B3LYP-D4/C-PCM gives H3O⁺-assisted cleavage of the Sc–O bond by HF in water for the Sc(OH)2(H2O)-OSc(OH)2(H2O) cluster model of Sc2O3 (extra explicit H2O: 3, etchant: 1 mol/L, preassociated, pathway: metal binds incoming ligand first) (remark: this method missed its lab check; the metal has fewer neighbors than in many solids, so may react far more easily than its film; the metal may hold too few waters; ωB97M-V's barriers on metals are below measured ones; forms with a further bridge, which can be much lower, were left out) a ΔG at 25 °C from the lower to the upper of the two points defining the ωB97M-V barrier of 54.7 kJ/mol.
B3LYP-D4/C-PCM predicts that aqueous-phase Ge–O bond scission in the cluster model Ge(GeH3)(OH)2–OGeH3 of native GeOx, etchant HCl (associative mechanism, 3 additional explicit waters, preformed etchant complex at 1 mol/L) (remark: this method missed its lab check) has a ΔG at 25 °C from the lower to the upper of the two points defining the ωB97M-V barrier of 14.6 kJ/mol.
B3LYP-D4/C-PCM gives the aqueous oxidation of the Si-H bond of Si(OSiH3)(SiH3)2-H (a cluster model of silicon's native oxide) by peracetic acid with HF (3 further explicit waters, etchant at 1 mol/L, its parts already together, multistep oxidation) (remark: this method missed its lab check) a ΔG at 25 °C from the lower to the upper of the two points defining the ωB97M-V barrier of 97.7 kJ/mol.
B3LYP-D4/C-PCM predicts that W-O bond breaking by NH3(aq) in WO3 modeled as a WO2(OH)-OWO2OH cluster (3 additional explicit water molecules, 1 M etchant, pathway in which the metal first binds the incoming group) (remark: this method missed its lab check; the metal has fewer neighbors than in many solids, so may react far more easily than its film; the metal may hold too few waters; ωB97M-V's barriers on metals are below measured ones; forms with a further bridge, which can be much lower, were left out) has a ΔG at 25 °C from the lower to the upper of the two points defining the ωB97M-V barrier of 69.1 kJ/mol.